InGaZnO4 (amorphous, quench rate = 270 K/ps), O atom (bonded to 2 Ga and 1 Zn; 3.87 Å from the defect) at an O vacancy (charge +2; the missing O was bonded to 1 In, 1 Ga and 2 Zn; nearest metals Ga at 2.2 Å, In at 2.4 Å, Zn at 2.7 Å, Zn at 2.9 Å and Ga at 3.3 Å); r²SCAN (remark: not checked against measurements; a learned potential made the glass; without the cell's charged background, about 0.2 eV higher per unit of positive charge; with the core hole its sign may differ); initial-state contribution to the O 1s binding energy shift from the average over O atoms in the defect-free film: 0.39 eV; initial-state ΔBE(O 1s) vs. the same atom without the defect: 0.73 eV